Computed values

Crystal & Space group & Case & Functional & Average Si 2p3/2 screening shift [eV] \\
\hline
Sc3NiSi3 & C2/m & element: Si & r²SCAN & -0.33 \\